Crystal	Symmetry	Case	Theory	Result
In2Ga2AsSb3	P4mm	-	HSE06	calculated Eg 0.00 eV
NaAl2TaO6	R-3	-	BEEF-vdW	calculated Eg 4.40 eV
YbPo	Fm-3m	-	HSE06	calculated Eg 1.26 eV
TiNb2	Cmcm	ε_biax = +2% in the (100) plane, all other strains zero	PBEsol	DOS near EF (about ±0.2 eV) 1.631 states/eV per atom; E_strain 13.96 meV per atom; half-trace of the in-plane stress tensor (compression negative) 6.095 GPa